Computed values

amorphous SiO2 with 4.1 OH/nm², reaction O-H* + MoF6 → O-MoF5* + HF at a full inhibitor layer of bis(dimethylamino)dimethylsilane (bound by SiMe2(NMe2)2 + H* → SiC4H12N* + C2H7N; 2.1 per nm²), 1.45 nm² of surface per supercell / r2SCAN+rVV10 (remark: one patch of a glass that a learned potential made; the slab has a lower form) / Bader charge of the reacting O atom at the transition state -1.43 e / Bader charge of the reacting H atom at the transition state 0.71 e / Bader charge of the reacting Mo atom at the transition state 3.02 e / Bader charge of the reacting F atom at the transition state -0.71 e
InGaZnO4 (P2/m, monoclinic), zinc divacancy, Ga and Zn ordered in rows, charge -1, spin 1/2, about C1 symmetry, nucleus: O with 1 O at 1.31 Å and 1 Ga at 2.00 Å, 1.31 Å from the atom with the most spin / DD-PBE0 on HSE06 geometries / ¹⁷O isotropic hyperfine coupling constant -43.4 MHz / ¹⁷O anisotropic hfi parameter (A∥ − a)/2 -82.1 MHz / oxygen-17 quadrupole coupling constant (QCC) -13.7 MHz / site spin magnetisation (Voronoi-cell integration) 0.469 electrons